Computed values

According to N12-SX, the point defect Sb_Te in Cs3RbTe2 (P-4m2, no. 115) (on 1 of 8 sublattice sites) has a calculated widest gap near the Fermi level of 0.947 eV, a calculated gap between filled and empty levels of 0.771 eV, a net spin moment of the cell of 1 μB and a largest spin moment on one atom of 0.465 μB. According to DFT-PBEsol, Al5AsP3Sb (Cm, no. 8) has a Vickers hardness (empirical estimate) of 6.075 GPa, a longitudinal speed of sound in a polycrystal of 6.415 km/s, a transverse speed of sound in a polycrystal of 3.582 km/s and an elastic Debye temperature of 420.7 K. According to DFT-PBEsol, a TiNb2Ge2(100) slab (P4/mbm, no. 127) (13.5 Å thick) has a work function of 4.14 eV. At the DFT-r2SCAN level, a Cs3IrF6(010) slab (C2/m, no. 12) (9.6 Å thick) shows an ionization potential of 3.86 eV. At the CAM-B3LYP level, Ca3Bi3As2PSeS2 (P1, no. 1) shows a calculated band gap of 3.73 eV. According to DFT-r2SCAN, a PtAg(0001) slab (R-3m, no. 166) (9.4 Å thick) (remark: doubtful) has a work function of 4.75 eV. According to DFT (LDA), Hf7C2N5 (I4/mmm, no. 139) (remark: doubtful: it includes the strain energy of another functional's geometry) has an energy of formation of -2.06 eV per atom. At the DFT-r2SCAN level, Pb substituting for La (site 2 of 2) in NaLa2NbO6 (R3) (1 in 6) shows a net spin moment of the cell of 1 μB and a largest spin moment on one atom of 0.154 μB.